## asymmetric 26.5° grain boundary (7 -12 4)/(-13 -6 2) (Σ19) in CsCl-type RuAl
GGA-PBEsol results
remark: not checked against measurements
grain boundary energy per unit area: 1.3 J m⁻²

## amorphous phase of InGaZnO4 (3 K/ps quench), O atom (neighbours Zn at 1.98 Å (which has 4 O), In at 2.03 Å (4 O), In at 2.13 Å (6 O); 2.42 Å from the defect) at an O vacancy (charge +2; the missing O was bonded to 1 In, 1 Ga and 2 Zn; nearest metals Zn at 2.1 Å, Zn at 2.3 Å, In at 2.5 Å, Zn at 3.0 Å and Ga at 3.1 Å)
LAK ΔSCF on r²SCAN geometries results
remark: not checked against measurements; a learned potential made the glass; includes a lasting rearrangement of the glass; without the cell's charged background, about 0.2 eV higher per unit of positive charge
O 1s core-level binding energy shift relative to the O average in the defect-free film: 0.39 eV

## fluorinated hexagonal La2O3(0001), with 15.0 F per nm², surface O atom (bonded to 4 La; 2.3 Å below the surface's top heavy atom)
r²SCAN ΔSCF on r²SCAN+rVV10 geometries results
remark: its lab check passed, but had no case like this; one of several forms of this termination; the surface is metastable, as it has a lower form; the substrate's O line converged slowly; a little less sure, as it converged slowly
ΔBE(O 1s) vs. the substrate peak: 0.19 eV
O 1s core-level shift from the substrate line (final-state part only): 0.35 eV

## wurtzite AlN in P63mc, P on Al's site, charge -2, P relaxed off the site, no free-carrier scattering, 1e20 defects/cm³
PBEsol (partly with r²SCAN force constants) + T-matrix and Boltzmann transport results
remark: the same calculation in r2SCAN missed its lab check on dopants that give free carriers; the defect's scattering is probably a little low
mean phonon-defect scattering rate at 2 THz (force-constant perturbation only): 18 ns⁻¹
mean phonon-defect scattering rate at 3 THz (force-constant perturbation only): 270 ns⁻¹
mean phonon-defect scattering rate at 4 THz (force-constant perturbation only): 66 ns⁻¹
mean phonon-defect scattering rate at 6 THz (force-constant perturbation only): 190 ns⁻¹
mean phonon-defect scattering rate at 8 THz (force-constant perturbation only): 200 ns⁻¹
mean phonon-defect scattering rate at 12 THz (force-constant perturbation only): 160 ns⁻¹

## bare Cu(111) surface, ordered monolayer of the thiol C2H6S (R-SH → RS* + ½ H2, R = ethyl), 3.64 molecules per nm², 1 per cell
BEEF-vdW on rev-vdW-DF2 geometries results
remark: this kind of calculation missed its lab check; without the metal adatoms that real thiolates bind; such changes were mostly too negative
work function shift ΔΦ on coating: -0.93 eV

## adsorbate cyclo[CH2CH2CH2CHCH] on a RhAl(110) slab with Al and Rh both in the terminating layer
detailed balance with unit sticking on rev-vdW-DF2 results
remark: this method missed its lab check on binding energies
log10 of the thermal desorption rate constant k_des in s⁻¹ at 200 °C: 5.4
log10 of the thermal desorption rate constant k_des in s⁻¹ at 300 °C: 7.5
log10 of the thermal desorption rate constant k_des in s⁻¹ at 400 °C: 9.0

## surface dissociation step CH3CH(CH3)NC(CH2)NC(CH3)CH3* + * → CH3CH(CH2)NC(CH2)NC(CH3)CH3* + H* on Ni/Si-terminated NiSi(111)
harmonic transition-state theory on r²SCAN+rVV10//rev-vdW-DF2 results
remark: the same calculation in rev-vdW-DF2 missed its lab check on barriers; the surface itself rearranges
log10 of the backward rate constant in site⁻¹ s⁻¹ at 300 °C and unit coverages: -11.4

## CH2C(C)CH2 adsorbed on the Ru(0001) surface
rev-vdW-DF2 results
net adsorbate charge (Bader partitioning of the electron density): -0.72 e
Δφ on adsorption at 1.02 nm² per adsorbate: -0.44 eV
top harmonic vibrational frequency of the adsorbed species: 3100 cm-1

## uncoated Cu2O(111) substrate, ordered monolayer of the thiol C2H6S (R-SH → RS* + H*, R = ethyl, H* on a surface anion), 3.23 molecules per nm², 1 per cell
optB88-vdW on rev-vdW-DF2 geometries results
remark: this kind of calculation missed its lab check; such changes were mostly too negative; a non-stoichiometric surface may be more stable; includes a rearrangement of the surface
change in work function after coating, taken as the vacuum-level step with band bending neglected: -0.81 eV

## a shorted capacitor of wurtzite Zn0.67Mg0.33O (0001) between Ta-ended TaN(111) electrodes, 8 cation planes thick, ordered alloy with zigzag chains of the rarer cation, rock-salt TaN strained to fit the film, single domain
PBEsol with a finer k-mesh on r²SCAN+rVV10 geometries results
remark: the same calculation in r2SCAN+rVV10 missed its lab check; an interface reacted; carriers spilled into the film in r2SCAN+rVV10, so barriers and fields reflect a pinned band edge, not the interface; includes any change in the interface's bonding
electron barrier with polarization pointing away from the electrode minus that with it pointing toward the electrode: 0.42 eV

## single F-for-O substitution in an amorphous oxide with cation composition In:Ga:Zn = 4:1:1, at an O site originally bonded to Ga at 1.82 Å, In at 2.11 Å, In at 2.17 Å, Fermi level at the conduction band minimum, against ½F2 and ½O2
r2SCAN meta-GGA results
remark: a learned potential made the glass; not checked against measurements; one site in one model
energy of formation for charge state +1: -1.53 eV

## InP in F-43m, No. 216, Ga substituting for P at an undissociated screw dislocation, Burgers vector 1/2⟨110⟩, line along ⟨110⟩, core structure: glide set, reconstructed with a double period, one defect per 16.7 Å of line
HSE06 on r²SCAN geometries results
remark: the same calculation in r2SCAN missed its lab check in Si
defect–dislocation interaction energy, attraction counted as positive, Fermi energy 0.55 eV above the valence band edge: 1.88 eV
defect–dislocation interaction energy, attraction counted as positive, Fermi energy 1.25 eV above the valence band edge: 1.33 eV

## IrF(NH2)⁺ + F + 2e⁻ channel in electron ionization of gaseous IrF2(NH2)
B2GP-PLYP-D3(BJ)//ωB97X-D3(BJ) results
remark: not checked against measurements; spin-contaminated
thermochemical threshold at 0 K: 13.14 eV

## a-In–Ga–Zn–O with cation ratio In:Ga:Zn = 1:1:2, 36 Zn atoms, defect-free, quenched sample 6
r²SCAN with semicore states results
remark: such values missed their lab check; a learned potential made the glass
mean absolute ⁶⁷Zn NQCC (C_Q) over all Zn nuclei: 22.3 MHz
mean absolute ⁶⁷Zn quadrupolar coupling constant C_Q over the 29 sites coordinated by 4 O atoms: 22.8 MHz
mean absolute ⁶⁷Zn quadrupolar coupling constant C_Q over the 7 sites coordinated by 5 O atoms: 20.1 MHz

## CoCl2(10-14), reaction Co* + 2 Cl* + 2 PEt3(g) → Co vacancy + CoCl2(PEt3)2(g) at a top Co atom (originally bonded to 5 Cl), 1.49 nm² cell
r²SCAN+rVV10 results
remark: not checked against measurements; another spin state is close in energy
net reaction energy per atom removed: -0.39 eV

## amorphous SiO2 with 4.1 OH/nm², reaction O-H* + HfCl4 → O-HfCl3* + HCl at a full inhibitor layer of methanesulfonic acid (bound by MeSO3H + OH* → CH3SO3* + H2O; 3.4 per nm²), less one molecule per cell,, 1.45 nm² cell, gas at 10 Pa
transition-state theory on optB88-vdW//r²SCAN+rVV10 results
remark: not checked against measurements; one patch of a glass that a learned potential made; the slab has a lower form; with estimated vibrations
Ea(from adsorbed state, 250 °C) in the Arrhenius rate law: 0.75 eV
log10(k/s⁻¹) from the adsorbed state at 250 °C: 5.9
log10 of the backward rate constant (s⁻¹) at 250 °C: 11.2
log10 of the fraction of impinging molecules that react at 250 °C: -0.9

## YPb2 in Cmcm, r2SCAN structure, axes c < a < b
HSE06 + Boltzmann transport with a constant relaxation time results
remark: the same calculation in r2SCAN missed its lab check on Hall coefficients for a constant mean free path; a component's sign depends on the scattering that is assumed
low-field Hall coefficient R0 for H ∥ a at T = 295 K: -0.878 ×10⁻¹⁰ m³/C
ordinary RH (B ∥ b, B → 0, 295 K): -1.79 ×10⁻¹⁰ m³/C
initial slope dρ_H/dB of the ordinary Hall resistivity at 295 K for B ∥ c (negative if electron-like): -2.65 ×10⁻¹⁰ m³/C
direction-averaged ordinary low-field Hall coefficient RH at 295 K (negative for electrons): -1.77 ×10⁻¹⁰ m³/C

## Si(100)-(2×1) passivated with one H per dimer atom (two per dimer), etch step F2(g) → 2 F (together on a further Si), with the surface's Si-Si and Si-H parted (the first reaction of F2 near the Si-Si dimer bond of (*Si)2(*SiH)SiF), 1.18 nm² cell
HSE06-D3(BJ)//r²SCAN+rVV10 results
remark: r2SCAN+rVV10 missed its lab check on barriers; another bond may react more easily; the saddle may be that of another motion
activation energy from the adsorbed state: 0.05 eV
energy of the transition state relative to the isolated reactants: 0.00 eV
highest overall barrier between any state and a later state on the energy profile: 0.05 eV

## short-circuited V(110)/wurtzite AlN(0001)/V(110) capacitor, 8 cation planes thick, bcc V strained to fit the film, abrupt single-domain model
r²SCAN+rVV10 results
remark: not checked against measurements
bulk-normalized out-of-plane polarization at the film's midplane: 102 %

## amorphous Si2N2O with 1.7 NH2, 3.4 OH and 3.4 NH per nm², GeCl4 adsorbed, 1.18 nm² cell, gas at 10 Pa
transition-state theory on ωB97M-V//r²SCAN+rVV10 results
remark: not checked against measurements; includes a surface proton's move; one patch of a glass that a learned potential made; the slab has a lower form
lg θeq for molecular adsorption at 250 °C, with no reactions considered: -8.1

## amorphous In-Zn-O with In:Zn = 5:1, O atom (bonded to 4 In; 3.28 Å from the defect) at interstitial H (charge +1; as a hydroxyl; nearest metals In at 2.6 Å, In at 2.7 Å, In at 2.7 Å, In at 2.8 Å and In at 3.0 Å)
r2SCAN meta-GGA results
remark: such values missed their lab check; a learned potential made the glass
C_Q (e²qQ/h) of ¹⁷O: 1.56 MHz
electric-field-gradient (EFG) asymmetry η: 0.45

## a-WO3 with 4.1 OH/nm² (W native oxide model), reaction O-H* + Ru(acac)2(CO)2 → O-Ru(acac)(CO)2* + Hacac (Ru(acac)2(CO)2 = bis(acetylacetonato)dicarbonylruthenium), 1.46 nm² cell
r²SCAN+rVV10 results
remark: this method missed its lab check on barriers; a higher saddle may lie on the way; one patch of a glass that a learned potential made; the saddle covers only part of the step
activation barrier from the adsorbed state: 0.87 eV
apparent barrier (transition state vs. separated reactants): -0.39 eV

## lone Pd atom on a substrate-free pristine InSe single layer
rev-vdW-DF2 on r²SCAN+rVV10 geometries results
remark: the same calculation in r2SCAN+rVV10 missed its lab check
adsorption energy at the most stable site, relative to the isolated atom (positive = bound): 3.78 eV
ΔETS for atom permeation, referenced to the gas-phase atom: -2.46 eV

## cleavage of the Si–N bond of the silicon nitride cluster model Si(NHSiH3)2F-NHSiH3 by HCl in aqueous solution, 3 further explicit waters, etchant at 1 mol/L, its parts already together, associative path
ωB97M-V/SMD//B3LYP-D4 results
remark: this method missed its lab check; ωB97M-V's Si-N barriers are far below those from measured etch rates
gas-phase electronic energy component of the Gibbs free energy of activation at 25 °C: 45.6 kJ/mol
implicit-solvent correction to the activation free energy at 25 °C: 76.5 kJ/mol
ZPE part of the Gibbs barrier (25 °C): -24.0 kJ/mol
ΔH_therm contribution to ΔG‡(25 °C): 9.1 kJ/mol
-TΔS term in the Gibbs free energy barrier at 25 °C: -21.5 kJ/mol

## CsGa7 in R-3m
r2SCAN meta-GGA results
unit-cell parameter a referred to hexagonal axes: 6.640 Å
lattice parameter c (hexagonal setting): 28.905 Å

## free pair of neutral krypton atoms, lowest electronic state found
scalar-relativistic r²SCAN results
HOMO energy at 3.5 Å: -9.20 eV
HOMO energy at 3.75 Å: -9.35 eV

## gas-phase oxidative addition Rh(C2H4)Cp + H2 → RhH2(C2H4)Cp
CCSD(T)//ωB97X-D3(BJ) results
remark: the same calculation in ωB97M-V missed its lab check on transition metals' reaction enthalpies
ΔH_rxn at 298 K: -117.7 kJ/mol

## wet-chemical oxidation of SiGe by aqueous H2O2 as modeled at the Si-Si bond of the SiH(GeH3)2-SiH3 cluster, 3 further explicit waters, etchant at 1 mol/L, one-step oxidation
r²SCAN-D4/SMD//B3LYP-D4 results
remark: this method missed its lab check; the change with temperature is unreliable
log₁₀(k_TST/s⁻¹) per bond (80 °C, [etchant] = 1 M): -2.0

## Mo(110) surface with a 1/2 ML (2×1) oxygen overlayer in threefold sites, C atom (in C2H6N; bonded to 3 H and N; one of 2 alike) of reacted HfCp(NMe2)3 (split into C9H17HfN2 (on Mo and O) and C2H6N (on Mo)), coverage 0.89 per nm²
RPBE ΔSCF on r²SCAN+rVV10 geometries results
remark: not checked against measurements; other products may be lower
C 1s core-level shift relative to C bonded to 3 H and N in gas-phase HfCp(NMe2)3, with the work function of the adsorbate-free surface added: -0.41 eV

## additional tungsten atom in the amorphous Ta50C25N25 matrix, relaxed from the largest voids, mean over sites
r2SCAN meta-GGA results
remark: a learned potential made the glass
electrons lost by W at its resting site (Bader analysis): 0.68 e
VB(W), relaxed site: 14.7 Å³
μ(W) at the equilibrium site: 0.0 μ_B
nearest-neighbor distance of W in the relaxed structure: 2.09 Å

## zircon-type ZrSiO4, substitutional Mg on the Zr site (Mg_Zr), with the pure elements as reservoirs
HSE06 hybrid DFT results
remark: a hybrid suits this metal reservoir poorly; not checked against measurements
defect formation energy with EF halfway between the VBM and CBM: 4.87 eV
preferred defect charge q with the electron chemical potential at mid-gap: -2 e
formation energy E_f of the defect with charge 0 for a Fermi level at the top of the valence band: 8.97 eV
formation energy E_f of the defect with charge -2 for a Fermi level at the top of the valence band: 11.32 eV

## a-In–Ga–Zn–O with cation ratio In:Ga:Zn = 1:4:1, 14 O atoms (those within 4 Å of the defect) at an O vacancy holding one H (charge +1; as H on metal; the missing O was bonded to 3 Ga; nearest metals Ga at 1.8 Å, Ga at 2.3 Å, Ga at 2.8 Å, Ga at 3.0 Å and Ga at 3.1 Å)
r2SCAN meta-GGA results
remark: not checked against measurements; a learned potential made the glass; without the cell's charged background, about 0.2 eV higher per unit of positive charge
mean initial-state ΔEB(O 1s) relative to the same atoms with no defect: -0.03 eV